Calculated properties

Within GGA-PBEsol, AlW4NbN6 in P3m1, no. 156 is found to have an E_form of -0.46 eV/atom.

A 2D slab of SnMnS4 in P2/m, no. 10 (1L nanosheet) was studied in r2SCAN+rVV10 (remark: doubtful: it includes the strain energy of another functional's geometry), where its E_form equals -0.60 eV/atom.

Within HSE06, Sc4BBrCl4 in C2/m (remark: doubtful: it includes the strain energy of another functional's geometry) is found to have an E_form of -1.74 eV/atom.

Zn2Pd3CuCa in Fmm2, no. 42 was studied in PET-OMAD-S (machine-learned potential), where its E_form equals -0.45 eV/atom.

Within WC, Cd4OS3 in Pmn21, no. 31 (remark: doubtful: it includes the strain energy of another functional's geometry) is found to have an E_form of -0.73 eV/atom.

A 2D slab of HgB2C8N8 in P-3m1, no. 164 (1L nanosheet) was studied in MACE-MPA-0+D3(BJ) (machine-learned potential), where its E_form equals 0.41 eV/atom.

Within r²SCAN, In2Ir3V in P4/mmm, no. 123 (remark: doubtful: it includes the strain energy of another functional's geometry) is found to have an E_form of -0.29 eV/atom.

A 2D slab of GaAuBrI3 in P1, no. 1 (1L nanosheet) was studied in rev-vdW-DF2, where its E_form equals -0.53 eV/atom.

Pt2HfSi2 in I4/mmm, no. 139 was studied in HSE06 (remark: doubtful: it includes the strain energy of another functional's geometry), where its E_form equals -0.86 eV/atom.

Lu6In2S7O5 in P1 was studied in r2SCAN+D3(BJ) (remark: doubtful: it includes the strain energy of another functional's geometry), where its E_form equals -2.44 eV/atom.

Within GGA-PBEsol, In4AlGaF12 in C2/m is found to have an E_form of -2.48 eV/atom.

Within LDA, ZrNbSb in Pnma (remark: doubtful: it includes the strain energy of another functional's geometry) is found to have an E_form of -0.56 eV/atom.